[HISS] C_Si near the interface of SiO2 on polar 4H-SiC faces, structure model 3, 1.6 Å into the 4H-SiC from interface 2, the C face, (000-1), of 4H-SiC against SiO2, at a site bonded to 4 C, Fermi level at the VBM of 4H-SiC, against graphite and Si (remark: one site in one model; includes a wider rearrangement of the stack; not checked against measurements): formation energy (charge -2) = 9.50 eV